Calculations on Cu incorporated on the Ru sublattice in RuV₅Ge₂ (P-4m2, #115) (site fraction 1/4) with r²SCAN+rVV10 yield an average DOS within approximately ±0.4 eV of the Fermi level of 0.645 states/eV per atom.
Calculations on the (10-10) Ga₅PtSc₃ surface (P-62m, #189) (film 22.9 angstroms in thickness) with HSEsol yield a theoretical bandgap of 0.00 eV.